Simulation summary

Calculations on a Σ = 13 (510) boundary in iridium with LDA (CP2K, on a learned potential's structure) yield a specific GB resistivity γ of 0.5652 fΩ m².
Calculations on Sb for Si in the film (site 1, with 2 Ti and 2 Si as neighbours) at a contact of amorphous Ti0.50Si0.50 on Si, sample 12 with PET-MAD (a learned potential, unrelaxed) yield a dopant segregation energy referenced to the bulk of -1.01 eV.